Simulation summary

Within rev-vdW-DF2, the band of the O-H stretch of OH bonded to Hf (the 3rd highest in wavenumber of 3 such; one mode per cell) at the reacting site after the step O-Hf(NEtMe)(OH)2* + H2O → O-Hf(OH)3* + HNEtMe (earlier: Hf(NEtMe)4 binds at O-H and loses NEtMe as HNEtMe, then H2O replaces the grafted group's NEtMe with OH, releasing HNEtMe (twice)) on α-cristobalite SiO2(101) with 4.9 single silanols per nm² (1.6 nm² cell) (remark: such values missed their lab check in r2SCAN+rVV10; the product may have lower forms) is found to have a harmonic frequency of 3683 cm⁻¹.